Calculated properties

| Compound | Symmetry | Theory | Bulk modulus [GPa] |
|---|---|---|---|
| Zn4TiZr5 | #123 | GGA-PBEsol | 114 |
| NiCo2Pt12 | #87 | EAM (force field) | 284 |
| PdPtCo3 | #160 | r²SCAN | 217 |
| Zr8Sc | #191 | GGA-PBEsol | 97 |